DFT results

## the reaction Si2H6* + Br* → SiH3SiH2* + HBr* on Si-terminated TaSi2(10-12) precovered with 7.9 Br per nm², 1.53 nm² cell
rev-vdW-DF2 results
remark: this method missed its lab check on clean surfaces' barriers; the surface itself rearranges; it may split as it lands; the layer rearranges into a higher form than its reference, and a lower one may exist; an adsorbed state may be short-lived; the layer has a lower arrangement that the search missed; the barrier may be too high, as the path starts above the reactants' lowest state; may include a further rebuilding of the surface
activation barrier from the separately adsorbed reactants: 1.65 eV

## Zn4SeS3 (P-43m), Au on Zn's site, an ordered alloy
r²SCAN results
remark: the spin is unsure
unpaired electrons (charge 0): 1
unpaired electrons (charge -1): 0.0

## freestanding (101)-oriented Hf0.5Zr0.5O2 thin film 8 cation layers thick, cut from the ferroelectric orthorhombic Pca2_1 phase, c-axis polarization, alternating hafnium and zirconium planes, HF uptake of 1 per 37 Å² per side
one-shot HSE06 on r2SCAN+rVV10 orbitals and geometries results
remark: not checked against measurements; it may have no barrier to the lower form; sensitive to the arrangement of H; only metastable; the k-mesh can miss a band edge
electron affinity (from the bulk band edge, polarization's positive face): 1.72 eV
electron affinity (from the bulk band edge, polarization's negative face): 3.93 eV

## triclinic Ge4SeS3 (P-1, #2), Cl interstitial defect, alloy with an ordered atomic arrangement
r2SCAN+rVV10 with HSE06 band edges results
remark: a lower state may be missing; a charge may not be stable; a further charge may be stable
highest stable charge: 1 e
lowest stable charge: -1 e

## N dangling bond + F, backed by two Si, near the interface of Si3N4 on polar Al0.25Ga0.75N faces, within amorphous Si3N4, 3.3 Å from interface 1 (Al0.25Ga0.75N (0001), metal face, against Si3N4)
HSE06 results
remark: one site in one model; the passivant doesn't stay bonded at the defect; the defect moves or rebonds away from this site
net spin moment (charge state -1): 1 μB
length of the F atom's shortest bond, to Si (charge state -1): 1.634 Å
intrinsic atomic orbital (IAO) charge of the F atom (charge state -1): -0.54 e
largest Hirshfeld spin of one atom, on N (charge state -1): 0.65 μB

## a-InGaO (In:Ga = 1:1), Ga atom (bonded to 4 O; 3.83 Å from the defect) at an O vacancy holding one H (charge +1; as H on metal; the missing O was bonded to 1 In and 2 Ga; nearest metals Ga at 1.9 Å, In at 2.3 Å, Ga at 2.8 Å, In at 3.5 Å and In at 3.6 Å)
r²SCAN results
remark: not checked against measurements; a learned potential made the glass; without the cell's charged background, about 0.2 eV higher per unit of positive charge; with the core hole its sign may differ
initial-state Ga 1s binding-energy shift (relative to its element's mean in the defect-free film): 0.25 eV
initial-state Ga 1s binding-energy shift (relative to the same atom without the defect): -0.11 eV

## a-In–Ga–Zn–O with cation ratio In:Ga:Zn = 2:1:3, O atom (bonded to 2 In and 2 Zn; 3.68 Å from the defect) at interstitial H (charge +1; as a hydroxyl; nearest metals In at 2.6 Å, Ga at 2.6 Å, In at 2.7 Å, In at 3.1 Å and In at 3.2 Å)
r²SCAN results
remark: such values missed their lab check; a learned potential made the glass; includes a lasting rearrangement of the glass
quadrupole coupling C_Q of ¹⁷O: 1.77 MHz
field-gradient asymmetry η: 0.80

## polar o-phase Hf0.5Zr0.5O2 (Pca2_1) doped with La on 6.25% of cation sites, with 1.56% of the O sites vacant for charge compensation and a further 3.12% vacant uncompensated, zero external stress, one special quasi-random Hf15Zr15La2O61 cell, domain-wall-free switching with interchange of the spacer and polar layers
r²SCAN results
remark: not checked against measurements; an electronic state is unsure
energy of the reversed state relative to the start, with the dopants left in place: 42.6 meV per formula unit